Simulation summary

optB88-vdW//rev-vdW-DF2 predicts that MoOBr* dissociation to MoBr* + O* at the (321) surface of molybdenum (remark: the same calculation in rev-vdW-DF2 missed its lab check; the barrier may be far too high, as the path may not begin at the reactant's lowest pose) has a barrier height from the adsorbed reactant to the transition state of 0.64 eV.
optB88-vdW//rev-vdW-DF2 predicts that the reaction SiH3Cl* → SiH3* + Cl* on Ru/Si-terminated CsCl-type RuSi(110) (remark: the same calculation in rev-vdW-DF2 missed its lab check; the saddle has no imaginary mode on a rigid slab; it probably has a faster way to split) has a barrier height from the adsorbed reactant to the transition state of 0.83 eV and an energy of the activated complex relative to the reactant in the gas phase of -0.66 eV.
optB88-vdW//rev-vdW-DF2 predicts that the surface dissociation step AlClI* + * → AlCl* + I* on Al/Sc-terminated Al3Sc(111) (remark: the same calculation in rev-vdW-DF2 missed its lab check) has a barrier height from the adsorbed reactant to the transition state of 0.05 eV.
r²SCAN+rVV10//rev-vdW-DF2 predicts that the reaction CH3Br* → CH3* + Br* on Si-terminated hexagonal MoSi2(10-11) (remark: the same calculation in rev-vdW-DF2 missed its lab check) has a barrier height from the adsorbed reactant to the transition state of 0.81 eV and an energy of the activated complex relative to the reactant in the gas phase of 0.39 eV.
r²SCAN+rVV10//rev-vdW-DF2 predicts that the reaction SiH2I* → SiHI* + H* on Si-terminated Mo3Si(110) (remark: the same calculation in rev-vdW-DF2 missed its lab check) has a barrier height from the adsorbed reactant to the transition state of 0.15 eV.
RPBE//rev-vdW-DF2 predicts that the surface dissociation step SiClN(CH3)2* + * → SiN(CH3)2* + Cl* on Ni/Si-terminated NiSi(111) (remark: the surface itself rearranges) has a barrier height from the adsorbed reactant to the transition state of 0.68 eV.
RPBE//rev-vdW-DF2 gives the reaction PtCl2(CO)* → PtCl(CO)* + Cl* on Si-terminated PtSi(011) (axes b < a < c) (remark: the saddle is mainly another motion than the bond's breaking; further bonds break past the saddle) a barrier height from the adsorbed reactant to the transition state of 0.10 eV.
optB88-vdW//rev-vdW-DF2 predicts that POF3* dissociation to PF3* + O* at the (111) surface of iridium (remark: the same calculation in rev-vdW-DF2 missed its lab check) has a barrier height from the adsorbed reactant to the transition state of 0.02 eV and an energy of the activated complex relative to the reactant in the gas phase of -0.41 eV.
optB88-vdW//rev-vdW-DF2 gives the reaction CO* → C* + O* on Al/Ni-terminated NiAl(110) (remark: the same calculation in rev-vdW-DF2 missed its lab check) a barrier height from the adsorbed reactant to the transition state of 1.53 eV and an energy of the activated complex relative to the reactant in the gas phase of 0.30 eV.
optB88-vdW//rev-vdW-DF2 predicts that hydrogen transfer from adsorbed CH3OH to the N-terminated ε-TaN(10-11) surface to form adsorbed CH3O (remark: the same calculation in rev-vdW-DF2 missed its lab check) has a barrier height from the adsorbed reactant to the transition state of 0.20 eV and an energy of the activated complex relative to the reactant in the gas phase of -1.34 eV.
optB88-vdW//rev-vdW-DF2 gives the fragmentation of surface-bound CHCC into surface-bound CH and C2 on the Si-terminated (021) plane of C49-type TiSi2 (a shortest, b longest) (remark: the same calculation in rev-vdW-DF2 missed its lab check) a barrier height from the adsorbed reactant to the transition state of 1.51 eV.
rev-vdW-DF2 predicts that breakdown of CH3NH already adsorbed on tungsten (110) into CH3* and NH* (remark: this method missed its lab check) has a barrier height from the adsorbed reactant to the transition state of 1.27 eV.
RPBE//rev-vdW-DF2 gives cyclo[CCCH2CHCHCHCHCH2]_ads → cyclo[CCCH2CHCHCHCHCH]_ads + H_ads at the Al/Ir-terminated IrAl(110) surface a barrier height from the adsorbed reactant to the transition state of 1.72 eV.
optB88-vdW//rev-vdW-DF2 predicts that the surface dissociation step CH2CHCH2* + * → CH2CHCH* + H* on Al/Rh-terminated RhAl(110) (remark: the same calculation in rev-vdW-DF2 missed its lab check) has a barrier height from the adsorbed reactant to the transition state of 1.13 eV.
rev-vdW-DF2 predicts that the reaction C2H5* → CH3CH* + H* on Si-terminated NbSi2(10-12) (remark: this method missed its lab check) has a barrier height from the adsorbed reactant to the transition state of 0.82 eV.
optB88-vdW//rev-vdW-DF2 predicts that the reaction RuCp2* → Ru(Cp)* + (Cp)* on Ru(0001) precovered with 1.9 (Cp) per nm² (1.59 nm² cell) (remark: the same calculation in rev-vdW-DF2 missed its lab check on clean surfaces' barriers; DFT didn't follow the whole path) has a barrier height from the adsorbed reactant to the transition state of 1.54 eV and an energy of the activated complex relative to the reactant in the gas phase of 0.73 eV.